Simulation summary

| crystal | space group | system | functional | ⟨d_NN⟩ [angstrom] | minimum distance from Ni to its nearest neighbors [angstrom] | maximum first-shell Ni–neighbour separation r_max [angstrom] |
|---|---|---|---|---|---|---|
| MnCoPd2Ni2 | P2/m | +1.5% uniaxial strain along [010], other dimensions held | PBEsol | 2.533 | 2.509 | 2.883 |